Relaxed structures from a DFT study of Cr on Si's site at the Si core of the basal 90° Shockley partial in SiC (P63mc)

They can include metastable forms and reference structures, such as a clean host or a free molecule. Learned potentials proposed many of the starting structures, and made any amorphous part.

The defect in the dipole's cell (C448CrSi447, charge -1, net moment 3 μB), relaxed in r2SCAN:
896
Lattice="19.5527 -20.1928 -1.5565 17.7566 20.1928 1.5522 0 0 12.3107" pbc="T T T"
Si 8.975 -2.387 -0.185
C 8.89 -5.503 -0.064
C 17.578 -17.966 -0.015
Si 19.367 -17.343 -0.01
C 19.454 -15.449 -0.011
Si 15.935 -14.798 -0.012
Si 21.241 -14.824 -0.012
C 15.969 -12.906 -0.012
C 21.283 -12.921 -0.013
Si 14.203 -12.278 -0.013
Si 19.511 -12.288 -0.012
Si 24.853 -12.309 -0.02
C 14.205 -10.402 -0.014
C 19.521 -10.395 -0.012
C 24.866 -10.398 -0.014
Si 12.429 -9.792 -0.016
Si 17.742 -9.766 -0.012
Si 23.084 -9.754 -0.012
Si 28.433 -9.761 -0.015
C 12.412 -7.916 -0.02
C 17.722 -7.873 -0.011
C 23.077 -7.845 -0.009
C 28.444 -7.834 -0.008
Si 8.884 -7.354 -0.036
Si 14.172 -7.284 -0.013
Si 19.491 -7.24 -0.009
Si 24.859 -7.197 -0.008
Si 30.237 -7.208 -0.014
C 14.131 -5.406 -0.009
C 19.438 -5.35 -0.007
C 24.831 -5.289 -0.002
C 30.266 -5.297 -0.015
Si 10.645 -4.888 -0.02
Si 5.409 -4.812 -0.022
Si 15.876 -4.748 -0.006
Si 21.205 -4.703 -0.008
Si 32.084 -4.691 -0.008
Si 26.625 -4.624 0.035
C 10.654 -3.056 -0.009
C 5.492 -2.926 -0.019
C 15.775 -2.857 0.001
C 21.087 -2.809 -0.011
C 32.171 -2.79 -0.012
Si 13.99 -2.254 0.003
Si 3.791 -2.238 0.011
Si 19.269 -2.196 -0.005
Si 24.659 -2.103 0.015
Si 30.382 -2.111 -0.021
C 13.785 -0.366 0.027
C 19.054 -0.312 -0.003
C 36.01 -0.304 -0.007
C 26.574 -2.706 0.101
C 4.056 -0.345 0.071
Si 5.932 0.243 0.122
Si 11.992 0.228 0.071
Si 27.172 0.534 0.425
Si 9.406 0.204 1.202
C 8.073 -3.028 1.362
Si 25.072 0.544 1.433
C 8.967 2.095 1.413
C 20.233 -17.98 1.532
C 22.12 -15.466 1.529
C 16.806 -15.432 1.526
Si 23.919 -14.851 1.522
Si 18.582 -14.809 1.527
C 13.325 -12.882 1.527
C 18.623 -12.912 1.526
C 23.953 -12.939 1.521
Si 16.855 -12.282 1.526
Si 22.178 -12.295 1.525
C 11.549 -10.409 1.524
C 16.86 -10.398 1.526
C 22.191 -10.394 1.527
C 27.54 -10.41 1.523
Si 9.773 -9.807 1.521
Si 15.084 -9.777 1.526
Si 20.409 -9.761 1.528
Si 25.761 -9.754 1.526
C 9.765 -7.941 1.51
C 15.064 -7.893 1.525
C 20.392 -7.861 1.53
C 25.763 -7.833 1.531
Si 11.53 -7.326 1.525
Si 16.825 -7.257 1.528
Si 22.169 -7.223 1.53
Si 27.552 -7.189 1.537
C 6.257 -5.455 1.515
C 11.51 -5.464 1.528
C 16.774 -5.371 1.532
C 22.12 -5.329 1.532
Si 8.03 -4.877 1.456
Si 13.243 -4.788 1.529
Si 18.529 -4.725 1.532
Si 23.895 -4.672 1.533
Si 29.388 -4.658 1.537
C 2.89 -2.87 1.541
C 13.169 -2.896 1.541
C 18.414 -2.832 1.535
C 23.776 -2.779 1.534
C 29.46 -2.765 1.54
Si 6.373 -2.358 1.526
Si 11.397 -2.311 1.526
Si 16.612 -2.216 1.542
Si 21.941 -2.171 1.533
Si 33.12 -2.173 1.53
C 1.347 -0.317 1.55
C 21.684 -0.29 1.53
C 33.366 -0.282 1.503
Si 19.892 0.329 1.539
Si 35.161 0.335 1.525
Si 29.934 0.389 1.531
C 14.382 2.177 1.55
C 19.721 2.222 1.541
Si 5.181 2.797 1.544
Si 10.752 2.757 1.515
Si 16.154 2.821 1.545
Si 21.468 2.866 1.539
Si 31.853 2.89 1.542
C 5.248 4.697 1.535
C 10.688 4.659 1.531
C 16.067 4.712 1.542
C 21.393 4.752 1.544
C 31.919 4.778 1.542
Si 7.056 5.308 1.508
Si 12.469 5.315 1.539
Si 17.838 5.355 1.542
Si 23.146 5.406 1.548
Si 28.422 5.456 1.544
C 7.077 7.229 1.527
C 12.444 7.225 1.541
C 17.797 7.251 1.542
C 23.116 7.287 1.545
C 28.424 7.324 1.541
Si 10.655 7.854 1.538
Si 16.013 7.87 1.543
Si 21.341 7.888 1.543
Si 26.649 7.915 1.544
C 10.658 9.77 1.543
C 16.007 9.764 1.544
C 21.328 9.767 1.542
C 26.644 9.779 1.536
Si 14.23 10.402 1.544
Si 19.558 10.397 1.543
Si 24.868 10.383 1.538
C 14.252 12.307 1.548
C 19.572 12.288 1.544
C 24.866 12.252 1.534
Si 16.04 12.93 1.547
Si 21.347 12.899 1.542
C 16.097 14.823 1.55
C 21.39 14.781 1.543
Si 17.892 15.45 1.55
C 27.561 -5.276 1.551
Si 27.666 -2.094 1.612
C 11.156 -0.421 1.592
C 16.392 -0.331 1.558
Si 3.152 0.303 1.567
Si 14.571 0.284 1.583
C 3.353 2.194 1.55
C 30.082 2.286 1.557
C 24.898 2.4 1.556
Si 26.655 2.996 1.599
C 26.659 4.854 1.572
C 18.006 17.346 1.556
Si 16.256 17.995 1.553
C 6.746 -0.522 1.758
C 28.174 -0.247 1.763
C 8.278 -0.527 2.472
Si 8.809 -2.358 2.905
Si 8.883 -7.34 3.044
C 8.879 -5.479 3.019
Si 10.619 -4.832 3.049
Si 24.677 -2.114 3.045
C 24.372 -0.236 3.008
C 30.824 -0.247 3.025
Si 7.941 2.719 2.972
C 7.954 4.641 3.026
C 17.579 -17.964 3.065
Si 19.366 -17.341 3.069
C 19.453 -15.447 3.066
Si 15.948 -14.783 3.066
Si 21.24 -14.822 3.066
C 15.977 -12.897 3.066
C 21.282 -12.92 3.064
Si 14.207 -12.279 3.067
Si 19.51 -12.288 3.066
Si 24.854 -12.311 3.058
C 14.207 -10.404 3.065
C 19.52 -10.395 3.067
C 24.867 -10.4 3.064
Si 12.432 -9.796 3.063
Si 17.741 -9.767 3.066
Si 23.085 -9.755 3.066
Si 28.434 -9.761 3.065
C 12.419 -7.926 3.058
C 17.72 -7.874 3.067
C 23.077 -7.845 3.069
C 28.444 -7.835 3.076
Si 14.174 -7.284 3.062
Si 19.49 -7.241 3.069
Si 24.86 -7.198 3.069
Si 30.236 -7.205 3.078
C 14.134 -5.406 3.064
C 19.436 -5.351 3.071
C 24.832 -5.29 3.07
C 30.266 -5.291 3.089
Si 5.41 -4.818 3.065
Si 15.876 -4.746 3.071
Si 21.202 -4.705 3.071
Si 32.09 -4.696 3.077
Si 26.623 -4.619 3.075
C 5.497 -2.94 3.073
C 10.576 -2.937 3.056
C 15.772 -2.853 3.078
C 21.08 -2.814 3.072
C 32.187 -2.803 3.082
C 26.568 -2.691 3.076
Si 3.785 -2.248 3.081
Si 13.981 -2.248 3.086
Si 19.266 -2.197 3.075
Si 30.414 -2.108 3.077
C 13.7 -0.366 3.14
C 3.973 -0.349 3.11
C 19.044 -0.314 3.074
C 36.009 -0.302 3.074
Si 5.766 0.24 3.146
Si 0.506 0.321 3.093
Si 17.248 0.311 3.087
Si 22.541 0.36 3.051
Si 32.567 0.359 3.056
C 6.068 2.131 3.067
C 11.662 2.119 3.086
C 17.068 2.205 3.082
C 22.345 2.249 3.082
C 32.712 2.255 3.075
C 27.525 2.379 3.141
Si 2.486 2.831 3.092
Si 13.454 2.782 3.09
Si 18.824 2.844 3.079
Si 24.062 2.937 3.1
Si 34.484 2.869 3.076
Si 29.275 2.997 3.089
C 13.377 4.68 3.08
C 18.739 4.731 3.08
C 24.023 4.81 3.099
C 29.297 4.852 3.08
Si 9.758 5.279 3.065
Si 15.157 5.335 3.082
Si 20.5 5.375 3.081
Si 31.067 5.434 3.08
Si 25.778 5.451 3.101
C 9.758 7.207 3.075
C 15.122 7.238 3.082
C 20.461 7.264 3.081
C 25.766 7.318 3.087
Si 7.978 7.863 3.07
Si 13.333 7.86 3.082
Si 18.683 7.878 3.081
Si 23.992 7.906 3.083
Si 29.308 7.918 3.08
C 13.333 9.765 3.084
C 18.672 9.766 3.082
C 23.982 9.774 3.078
Si 11.554 10.418 3.083
Si 16.899 10.399 3.083
Si 22.211 10.392 3.08
C 11.571 12.34 3.088
C 16.919 12.297 3.085
C 22.217 12.272 3.08
Si 18.7 12.919 3.084
Si 23.991 12.869 3.073
Si 13.368 12.951 3.086
C 13.415 14.849 3.088
C 18.755 14.808 3.087
Si 20.539 15.428 3.084
Si 15.223 15.467 3.089
C 15.333 17.364 3.091
Si 18.912 17.98 3.095
Si 11.822 0.219 3.187
Si 27.876 0.566 3.448
Si 8.34 0.213 4.293
C 8.058 -3.007 4.496
Si 29.976 0.538 4.49
C 8.795 2.081 4.503
C 20.23 -17.978 4.608
Si 22.035 -17.359 4.611
C 22.118 -15.464 4.604
C 16.806 -15.433 4.605
Si 18.582 -14.81 4.606
Si 23.918 -14.849 4.597
C 13.322 -12.888 4.605
C 18.623 -12.912 4.605
C 23.953 -12.938 4.597
Si 16.855 -12.282 4.606
Si 22.177 -12.295 4.603
C 11.55 -10.41 4.602
C 16.86 -10.397 4.606
C 22.191 -10.394 4.605
C 27.539 -10.411 4.6
Si 9.773 -9.809 4.597
Si 15.084 -9.776 4.604
Si 20.409 -9.76 4.606
Si 25.761 -9.752 4.604
C 9.766 -7.944 4.583
C 15.063 -7.891 4.604
C 20.393 -7.86 4.607
C 25.762 -7.83 4.609
Si 11.529 -7.324 4.588
Si 16.825 -7.256 4.606
Si 22.171 -7.221 4.608
Si 27.547 -7.177 4.613
C 6.258 -5.461 4.597
C 11.508 -5.458 4.582
C 16.773 -5.371 4.609
C 22.126 -5.325 4.609
C 27.537 -5.247 4.624
Si 8.021 -4.868 4.556
Si 13.249 -4.799 4.603
Si 18.528 -4.725 4.611
Si 23.905 -4.666 4.608
Si 29.34 -4.599 4.613
C 2.893 -2.865 4.622
C 13.183 -2.918 4.613
C 18.413 -2.833 4.615
C 23.806 -2.765 4.601
C 29.338 -2.625 4.611
Si 11.416 -2.365 4.626
Si 6.377 -2.299 4.609
Si 16.614 -2.217 4.618
Si 21.951 -2.169 4.605
Si 33.133 -2.173 4.611
C 1.36 -0.317 4.643
C 16.405 -0.331 4.625
C 21.687 -0.291 4.587
C 33.379 -0.283 4.604
Si 14.597 0.286 4.641
Si 19.891 0.329 4.606
Si 35.165 0.337 4.616
Si 25.099 0.392 4.59
C 3.367 2.189 4.635
C 14.397 2.18 4.623
C 19.716 2.221 4.618
C 24.949 2.292 4.626
C 30.143 2.394 4.616
Si 10.683 2.684 4.599
Si 5.201 2.782 4.628
Si 16.162 2.824 4.621
Si 21.46 2.866 4.618
Si 31.891 2.935 4.617
C 10.654 4.619 4.61
C 5.255 4.687 4.615
C 16.071 4.714 4.62
C 21.389 4.753 4.62
C 26.656 4.843 4.639
C 31.941 4.81 4.617
Si 7.063 5.295 4.588
Si 12.452 5.295 4.616
Si 17.841 5.356 4.62
Si 23.137 5.42 4.626
Si 28.422 5.448 4.627
C 7.08 7.221 4.605
C 12.436 7.214 4.618
C 17.799 7.252 4.62
C 23.111 7.295 4.622
C 28.424 7.319 4.62
Si 10.653 7.854 4.615
Si 16.014 7.87 4.62
Si 21.338 7.892 4.621
Si 26.649 7.917 4.622
C 10.658 9.77 4.62
C 16.007 9.765 4.621
C 21.326 9.769 4.619
C 26.643 9.779 4.613
Si 14.23 10.404 4.622
Si 19.557 10.397 4.621
Si 24.868 10.386 4.616
C 14.253 12.31 4.624
C 19.571 12.287 4.622
C 24.867 12.257 4.611
Si 16.041 12.931 4.624
Si 21.346 12.899 4.62
C 16.098 14.824 4.626
C 21.389 14.78 4.622
Si 17.893 15.451 4.627
C 18.008 17.349 4.633
Si 16.256 17.995 4.631
Si 27.369 -2.054 4.668
C 6.594 -0.402 4.688
Si 3.179 0.298 4.668
Si 26.663 2.981 4.662
C 11.026 -0.535 4.836
C 26.853 -0.228 4.752
C 9.483 -0.555 5.513
Si 8.975 -2.387 5.97
C 17.576 -17.965 6.143
Si 19.366 -17.343 6.147
C 19.454 -15.449 6.145
Si 15.935 -14.797 6.143
Si 21.241 -14.824 6.144
C 15.97 -12.905 6.143
C 21.283 -12.921 6.143
Si 14.204 -12.278 6.143
Si 19.511 -12.288 6.144
Si 24.852 -12.309 6.136
C 14.205 -10.402 6.142
C 19.521 -10.396 6.144
C 24.866 -10.398 6.142
Si 12.429 -9.792 6.14
Si 17.742 -9.766 6.144
Si 23.084 -9.754 6.144
Si 28.433 -9.76 6.14
C 12.412 -7.917 6.136
C 17.722 -7.873 6.145
C 23.076 -7.845 6.146
C 28.443 -7.832 6.147
Si 8.884 -7.354 6.12
Si 14.172 -7.284 6.143
Si 19.491 -7.24 6.146
Si 24.859 -7.196 6.148
Si 30.236 -7.205 6.139
C 8.89 -5.504 6.092
C 14.131 -5.406 6.146
C 19.438 -5.35 6.149
C 30.264 -5.292 6.135
Si 10.645 -4.888 6.136
Si 5.409 -4.812 6.134
Si 15.876 -4.748 6.149
Si 21.204 -4.704 6.149
Si 32.083 -4.688 6.145
C 10.654 -3.056 6.146
C 5.492 -2.925 6.137
C 21.088 -2.809 6.148
C 32.171 -2.787 6.139
Si 30.382 -2.094 6.134
C 24.237 -0.258 6.11
C 30.696 -0.212 6.074
Si 22.494 0.352 6.135
Si 32.51 0.37 6.121
C 11.689 2.12 6.142
Si 7.952 2.723 6.091
C 7.957 4.645 6.126
Si 9.759 5.283 6.145
Si 7.978 7.863 6.147
C 24.829 -5.288 6.153
Si 26.619 -4.618 6.182
C 15.775 -2.857 6.157
C 26.556 -2.697 6.232
Si 13.99 -2.255 6.159
Si 3.791 -2.238 6.166
Si 19.269 -2.196 6.152
Si 24.645 -2.113 6.167
C 13.785 -0.367 6.183
C 4.056 -0.345 6.227
C 19.055 -0.312 6.157
C 36.01 -0.303 6.154
Si 11.992 0.228 6.226
Si 0.497 0.323 6.17
Si 17.243 0.311 6.168
C 6.099 2.14 6.184
C 17.067 2.204 6.164
C 22.342 2.248 6.151
C 32.706 2.258 6.152
C 27.506 2.37 6.2
Si 13.466 2.794 6.153
Si 18.825 2.841 6.16
Si 24.065 2.936 6.153
Si 29.264 2.949 6.168
Si 34.48 2.867 6.157
C 13.381 4.687 6.156
C 18.739 4.73 6.16
C 24.023 4.808 6.154
C 29.291 4.825 6.163
Si 15.16 5.338 6.157
Si 20.501 5.373 6.161
Si 31.06 5.423 6.158
Si 25.778 5.451 6.173
C 9.759 7.21 6.152
C 15.123 7.239 6.158
C 20.462 7.263 6.16
C 25.765 7.319 6.161
Si 13.334 7.859 6.156
Si 18.683 7.878 6.16
Si 23.992 7.906 6.16
Si 29.309 7.918 6.158
C 13.334 9.763 6.159
C 18.672 9.766 6.16
C 23.982 9.774 6.156
Si 11.556 10.414 6.16
Si 16.898 10.399 6.161
Si 22.211 10.391 6.158
C 11.577 12.329 6.164
C 16.919 12.298 6.163
C 22.217 12.272 6.158
Si 13.37 12.949 6.165
Si 18.7 12.919 6.162
Si 23.991 12.866 6.152
C 13.421 14.846 6.169
C 18.755 14.809 6.165
Si 20.54 15.431 6.164
Si 15.227 15.466 6.167
C 15.341 17.362 6.17
Si 18.914 17.98 6.176
Si 5.932 0.243 6.278
Si 27.181 0.546 6.459
Si 9.406 0.204 7.357
C 8.073 -3.028 7.518
Si 8.03 -4.877 7.612
C 28.215 -0.296 7.645
Si 25.103 0.545 7.563
C 8.967 2.095 7.568
C 20.23 -17.98 7.689
Si 22.037 -17.363 7.692
C 22.119 -15.466 7.685
C 16.802 -15.435 7.682
Si 23.918 -14.851 7.677
Si 18.579 -14.81 7.682
C 13.326 -12.885 7.682
C 18.622 -12.913 7.682
C 23.953 -12.939 7.677
Si 16.854 -12.284 7.682
Si 22.178 -12.295 7.681
C 11.549 -10.411 7.68
C 16.86 -10.399 7.682
C 22.191 -10.394 7.683
C 27.54 -10.409 7.678
Si 9.773 -9.809 7.677
Si 15.084 -9.778 7.682
Si 20.409 -9.761 7.684
Si 25.761 -9.752 7.681
C 9.765 -7.943 7.665
C 15.064 -7.894 7.68
C 20.393 -7.861 7.685
C 25.763 -7.831 7.686
Si 11.53 -7.326 7.68
Si 16.825 -7.257 7.684
Si 22.17 -7.222 7.686
Si 27.55 -7.184 7.691
C 6.257 -5.455 7.671
C 11.51 -5.464 7.684
C 16.774 -5.371 7.687
C 22.122 -5.328 7.688
C 27.56 -5.267 7.701
Si 13.243 -4.788 7.684
Si 18.529 -4.725 7.688
Si 23.898 -4.67 7.691
Si 29.391 -4.658 7.692
C 2.89 -2.87 7.697
C 13.168 -2.896 7.697
C 18.414 -2.832 7.692
C 23.782 -2.777 7.696
C 29.468 -2.775 7.691
Si 6.373 -2.358 7.681
Si 11.397 -2.311 7.681
Si 16.613 -2.216 7.698
Si 21.946 -2.171 7.692
Si 33.114 -2.172 7.685
Si 27.678 -2.079 7.713
C 11.156 -0.421 7.747
C 1.346 -0.317 7.708
C 16.392 -0.331 7.715
C 21.698 -0.29 7.692
C 33.353 -0.28 7.667
Si 3.151 0.303 7.724
Si 14.571 0.284 7.739
Si 19.899 0.329 7.699
Si 35.153 0.336 7.686
Si 29.906 0.395 7.655
C 3.353 2.194 7.707
C 14.382 2.177 7.706
C 19.725 2.222 7.698
C 30.086 2.289 7.693
C 24.91 2.394 7.699
Si 5.181 2.797 7.7
Si 10.752 2.757 7.67
Si 16.154 2.821 7.701
Si 21.472 2.865 7.696
Si 31.849 2.891 7.692
Si 26.668 3.004 7.741
C 5.248 4.697 7.691
C 10.687 4.659 7.686
C 16.067 4.712 7.698
C 21.395 4.751 7.7
C 31.921 4.78 7.695
C 26.656 4.865 7.711
Si 7.055 5.308 7.664
Si 12.469 5.315 7.695
Si 17.838 5.355 7.698
Si 23.149 5.404 7.705
Si 28.424 5.453 7.703
C 7.077 7.229 7.682
C 12.443 7.226 7.696
C 17.797 7.251 7.698
C 23.117 7.286 7.7
C 28.426 7.323 7.696
Si 10.654 7.854 7.693
Si 16.013 7.87 7.698
Si 21.342 7.888 7.699
Si 26.65 7.913 7.7
C 10.658 9.771 7.698
C 16.007 9.764 7.699
C 21.328 9.767 7.697
C 26.644 9.777 7.692
Si 14.23 10.402 7.7
Si 19.558 10.396 7.699
Si 24.868 10.383 7.694
C 14.253 12.308 7.703
C 19.572 12.288 7.7
C 24.866 12.252 7.69
Si 16.041 12.93 7.703
Si 21.347 12.899 7.697
C 16.098 14.823 7.706
C 21.39 14.781 7.698
Si 17.892 15.45 7.705
C 18.007 17.346 7.712
Si 16.256 17.995 7.709
C 6.746 -0.522 7.914
C 8.278 -0.527 8.627
Si 8.809 -2.358 9.061
Si 7.941 2.719 9.127
C 17.57 -17.966 9.22
Si 19.361 -17.343 9.224
C 19.45 -15.449 9.222
Si 15.941 -14.789 9.221
Si 21.238 -14.823 9.221
C 15.974 -12.901 9.222
C 21.281 -12.921 9.22
Si 14.205 -12.281 9.222
Si 19.509 -12.289 9.221
Si 24.855 -12.311 9.214
C 14.207 -10.406 9.221
C 19.52 -10.396 9.222
C 24.867 -10.399 9.219
Si 12.431 -9.797 9.218
Si 17.741 -9.767 9.222
Si 23.086 -9.754 9.221
Si 28.433 -9.759 9.22
C 12.419 -7.927 9.214
C 17.721 -7.874 9.223
C 23.079 -7.843 9.224
C 28.443 -7.833 9.23
Si 8.883 -7.341 9.2
Si 14.174 -7.285 9.218
Si 19.491 -7.24 9.224
Si 24.863 -7.193 9.225
Si 30.237 -7.208 9.233
C 8.879 -5.48 9.175
C 14.134 -5.407 9.219
C 19.437 -5.351 9.227
C 24.839 -5.283 9.226
C 30.267 -5.299 9.243
Si 5.41 -4.818 9.22
Si 10.619 -4.832 9.204
Si 15.875 -4.747 9.226
Si 21.203 -4.705 9.227
Si 32.087 -4.696 9.231
Si 26.633 -4.605 9.231
C 5.497 -2.94 9.228
C 10.576 -2.937 9.211
C 15.771 -2.853 9.234
C 21.084 -2.813 9.229
C 32.181 -2.802 9.235
C 26.591 -2.664 9.231
Si 3.786 -2.248 9.236
Si 13.981 -2.248 9.241
Si 19.268 -2.198 9.231
Si 24.7 -2.108 9.204
Si 30.403 -2.113 9.23
C 19.048 -0.314 9.23
C 36.002 -0.302 9.233
C 24.428 -0.229 9.168
C 30.766 -0.247 9.183
Si 0.501 0.321 9.25
Si 17.25 0.311 9.242
Si 22.57 0.363 9.211
Si 32.526 0.361 9.214
C 6.068 2.131 9.223
C 11.662 2.119 9.241
C 17.07 2.205 9.238
C 22.356 2.249 9.236
C 32.698 2.253 9.231
Si 13.453 2.782 9.245
Si 18.827 2.843 9.235
Si 34.473 2.867 9.232
Si 29.25 2.963 9.232
C 7.954 4.642 9.181
C 13.377 4.681 9.236
C 18.74 4.731 9.236
C 29.302 4.841 9.233
Si 9.758 5.279 9.22
Si 15.157 5.335 9.238
Si 20.502 5.374 9.237
Si 31.062 5.428 9.234
C 9.758 7.207 9.231
C 15.122 7.238 9.237
C 20.462 7.264 9.237
C 25.769 7.312 9.244
Si 7.978 7.864 9.225
Si 13.333 7.86 9.237
Si 18.683 7.878 9.237
Si 23.995 7.903 9.239
Si 29.309 7.914 9.236
C 13.332 9.766 9.239
C 18.672 9.766 9.237
C 23.983 9.772 9.234
Si 11.554 10.419 9.237
Si 16.899 10.399 9.238
Si 22.212 10.391 9.235
C 11.57 12.34 9.241
C 16.919 12.297 9.241
C 22.217 12.272 9.235
Si 18.7 12.918 9.24
Si 23.991 12.868 9.228
Si 13.367 12.952 9.241
C 13.414 14.85 9.242
C 18.755 14.808 9.243
Si 20.539 15.428 9.24
Si 15.222 15.468 9.244
C 15.33 17.366 9.245
C 13.699 -0.366 9.295
C 3.974 -0.35 9.266
Si 5.766 0.24 9.302
Si 11.822 0.219 9.342
C 27.516 2.42 9.256
Si 24.079 2.929 9.256
C 24.03 4.804 9.253
Si 25.787 5.441 9.258
Si 18.912 17.98 9.251
Cr 27.755 0.439 9.51
Si 8.34 0.213 10.449
C 9.766 -7.944 10.738
Si 11.529 -7.324 10.744
C 11.508 -5.458 10.737
Si 8.021 -4.868 10.711
C 8.058 -3.007 10.651
C 21.699 -0.29 10.739
Si 29.878 0.511 10.667
C 8.796 2.081 10.658
Si 7.063 5.295 10.743
C 20.229 -17.979 10.761
Si 22.035 -17.359 10.765
C 22.118 -15.464 10.758
C 16.801 -15.436 10.761
Si 18.579 -14.811 10.762
Si 23.918 -14.849 10.752
C 13.321 -12.892 10.761
C 18.622 -12.914 10.761
C 23.953 -12.938 10.752
Si 16.854 -12.284 10.761
Si 22.177 -12.294 10.757
C 11.55 -10.411 10.757
C 16.86 -10.398 10.761
C 22.191 -10.394 10.76
C 27.539 -10.411 10.755
Si 9.773 -9.81 10.752
Si 15.084 -9.776 10.759
Si 20.41 -9.76 10.761
Si 25.761 -9.752 10.759
C 15.063 -7.891 10.759
C 20.395 -7.859 10.762
C 25.762 -7.83 10.764
Si 16.825 -7.256 10.761
Si 22.173 -7.219 10.763
Si 27.546 -7.176 10.768
C 6.258 -5.462 10.752
C 16.773 -5.371 10.764
C 22.129 -5.323 10.765
C 27.539 -5.247 10.781
Si 13.249 -4.799 10.758
Si 18.528 -4.725 10.766
Si 23.91 -4.662 10.764
Si 29.346 -4.609 10.77
C 2.892 -2.865 10.777
C 13.183 -2.918 10.768
C 18.412 -2.833 10.769
C 23.818 -2.76 10.758
C 29.352 -2.653 10.772
Si 11.416 -2.365 10.781
Si 6.377 -2.299 10.764
Si 16.613 -2.217 10.773
Si 21.959 -2.168 10.761
Si 33.125 -2.174 10.765
Si 27.405 -2.057 10.849
C 6.595 -0.403 10.843
C 1.361 -0.317 10.797
C 16.405 -0.331 10.779
C 33.352 -0.283 10.76
Si 3.179 0.298 10.822
Si 14.597 0.286 10.796
Si 19.898 0.329 10.759
Si 35.15 0.336 10.771
Si 25.159 0.397 10.773
C 3.367 2.188 10.79
C 14.397 2.18 10.778
C 19.72 2.221 10.772
C 24.954 2.292 10.791
C 30.114 2.37 10.777
Si 10.683 2.684 10.754
Si 5.201 2.782 10.783
Si 16.162 2.824 10.776
Si 21.466 2.866 10.772
Si 26.683 2.946 10.806
Si 31.866 2.921 10.772
C 10.654 4.619 10.766
C 5.255 4.687 10.771
C 16.071 4.714 10.775
C 21.392 4.753 10.775
C 26.661 4.828 10.802
C 31.932 4.8 10.773
Si 12.452 5.295 10.772
Si 17.841 5.356 10.775
Si 23.142 5.417 10.779
Si 28.424 5.436 10.779
C 7.08 7.222 10.76
C 12.435 7.215 10.773
C 17.799 7.252 10.775
C 23.113 7.293 10.777
C 28.425 7.312 10.776
Si 10.652 7.855 10.77
Si 16.014 7.87 10.775
Si 21.34 7.891 10.776
Si 26.652 7.911 10.779
C 10.658 9.771 10.775
C 16.007 9.765 10.776
C 21.327 9.768 10.775
C 26.644 9.775 10.769
Si 14.23 10.404 10.777
Si 19.557 10.397 10.776
Si 24.869 10.384 10.771
C 14.252 12.31 10.779
C 19.571 12.287 10.778
C 24.868 12.256 10.766
Si 16.04 12.931 10.779
Si 21.347 12.898 10.775
C 16.097 14.825 10.782
C 21.389 14.779 10.777
Si 17.892 15.452 10.782
C 18.005 17.349 10.788
Si 16.252 17.995 10.786
C 11.025 -0.535 10.991
C 26.893 -0.261 11.103
C 9.483 -0.555 11.668
Si 7.952 2.723 12.246
C 24.24 -0.249 12.273
C 30.656 -0.225 12.25
Si 0.497 0.322 12.322
Si 17.243 0.311 12.321
Si 22.498 0.355 12.29
Si 32.489 0.365 12.283
C 6.099 2.14 12.339
C 11.689 2.121 12.297
C 17.067 2.204 12.317
C 22.343 2.25 12.308
C 32.693 2.252 12.309
Si 13.466 2.794 12.308
Si 18.826 2.841 12.313
Si 24.067 2.938 12.308
Si 29.254 2.938 12.329
Si 34.473 2.864 12.312
C 7.958 4.645 12.281
C 13.381 4.687 12.311
C 18.739 4.73 12.314
C 24.025 4.809 12.312
C 29.289 4.817 12.323
Si 9.759 5.283 12.3
Si 15.16 5.338 12.312
Si 20.501 5.373 12.314
Si 25.784 5.44 12.329
Si 31.057 5.418 12.313
C 9.759 7.21 12.308
C 15.123 7.239 12.313
C 20.462 7.263 12.315
C 25.768 7.311 12.32
Si 7.978 7.864 12.302
Si 13.334 7.859 12.311
Si 18.683 7.878 12.315
Si 23.994 7.903 12.316
Si 29.308 7.916 12.312
C 13.334 9.763 12.314
C 18.672 9.766 12.315
C 23.983 9.772 12.311
Si 11.556 10.413 12.315
Si 16.898 10.399 12.316
Si 22.212 10.39 12.313
C 11.576 12.327 12.32
C 16.919 12.298 12.318
C 22.217 12.271 12.313
Si 13.369 12.948 12.32
Si 18.7 12.919 12.317
Si 23.992 12.865 12.307
C 13.419 14.846 12.324
C 18.754 14.809 12.32
Si 20.539 15.43 12.318
Si 15.225 15.467 12.322
C 15.336 17.364 12.325
Si 18.913 17.98 12.33
C 27.502 2.354 12.393
